DFT results

crystal, case, functional, remark, energy relative to the polar o-phase (Pca2_1) [meV per formula unit]
"vacancy-compensated Sc-doped Hf0.75Zr0.25O2 (monoclinic, P21/c) with 6.25% Sc on cation sites and 1.56% vacancies on O sites", "zero pressure, one Hf23Zr7Sc2O63 SQS", DFT-LDA, not checked against measurements, -46.1
tetragonal (P42/nmc) ZrO2 co-doped with 6.25 at.% Sr and 6.25 at.% W (cation basis), "zero pressure, one Zr28Sr2W2O64 SQS", r2SCAN+rVV10, this method missed its lab check, -20.5
antipolar orthorhombic (Pbca) HfO2 with Al on 3.12% of the cation sites and H on 1.56% of the anion sites, "stress-free, one quasi-random Hf31AlO63H cell", DFT-LDA, not checked against measurements, -12.2
"non-polar orthorhombic (Pbcn) HfO2 with Al on 3.12% of the cation sites, Y on 3.12% of the cation sites and compensating vacancies on 1.56% of the O sites", "stress-free, one quasi-random Hf30AlYO63 cell", r2SCAN meta-GGA, not checked against measurements, 24.1
m-ZrO2 (space group P21/c) with substitutional V at 6.25% of cation sites and N at 3.12% of anion sites, "zero pressure, one Zr30V2O62N2 SQS", DFT-LDA, not checked against measurements, -43.7
Ba/Mo co-doped orthorhombic Pbcn HfO2 with 3.12% Ba and 3.12% Mo on the cation sites, "zero pressure, one Hf30BaMoO64 SQS", GGA-PBEsol, not checked against measurements, 29.7
monoclinic (P21/c) Hf0.5Zr0.5O2 with Sr on 3.12% of the cation sites and Ta on 6.25% of the cation sites, "stress-free, one quasi-random Zr15Hf14Ta2SrO64 cell", HSE06 on r2SCAN+rVV10 geometries, not checked against measurements, -59.3
tetragonal (P42/nmc) HfO2:Ho with Ho at a cation-site fraction of 18.8% and compensating V_O at an O-site fraction of 4.69%, "zero pressure, one Hf26Ho6O61 SQS", HSE06 on r2SCAN+rVV10 geometries, "the same calculation in r2SCAN+rVV10 missed its lab check; the polar phase is strongly distorted; the tetragonal cell is distorted, and is tetragonal only on average; nearer to cubic than to tetragonal", -49.1
tetragonal (P42/nmc) ZrO2 with Sc on 3.12% of the cation sites and Cl on 1.56% of the anion sites, "stress-free, one quasi-random Zr31ScO63Cl cell", HSE06 on r2SCAN+rVV10 geometries, the same calculation in r2SCAN+rVV10 missed its lab check, 38.1
"vacancy-compensated Mg-doped Hf0.25Zr0.75O2 (monoclinic, P21/c) with 3.12% Mg on cation sites and 1.56% vacancies on O sites", "zero pressure, one Zr24Hf7MgO63 SQS", DFT-LDA, not checked against measurements, -40.9
antipolar orthorhombic (Pbca) ZrO2 with Ga on 9.38% of the cation sites and V on 9.38% of the cation sites, "stress-free, one quasi-random Zr26Ga3V3O64 cell", GGA-PBEsol, not checked against measurements; the polar phase is strongly distorted, 42.3
non-polar orthorhombic (Pbcn) Hf0.5Zr0.5O2 with Mg on 6.25% of the cation sites and W on 6.25% of the cation sites, "stress-free, one quasi-random Hf14Zr14Mg2W2O64 cell", r2SCAN meta-GGA, not checked against measurements, 14.9
antipolar o-Hf0.5Zr0.5O2 (Pbca) with 12.5% Ho cation substitution compensated by 3.12% vacancies on the O sublattice, "zero pressure, one Hf14Zr14Ho4O62 SQS", r2SCAN+rVV10, not checked against measurements, -2.2
monoclinic (P21/c) Hf0.75Zr0.25O2 with Y on 12.5% of the cation sites and compensating vacancies on 3.12% of the O sites, "stress-free, one quasi-random Hf21Zr7Y4O62 cell", HSE06 on r2SCAN+rVV10 geometries, not checked against measurements, -41.6
"vacancy-compensated Na-doped HfO2 (monoclinic, P21/c) with 6.25% Na on cation sites and 4.69% vacancies on O sites", "zero pressure, one Hf30Na2O61 SQS", r2SCAN+rVV10, not checked against measurements, -33.4
tetragonal (P42/nmc) HfO2 co-doped with 6.25 at.% Mg and 6.25 at.% W (cation basis), "zero pressure, one Hf28Mg2W2O64 SQS", HSE06 on r2SCAN+rVV10 geometries, "the same calculation in r2SCAN+rVV10 missed its lab check; the tetragonal cell is distorted, and is tetragonal only on average", 27.2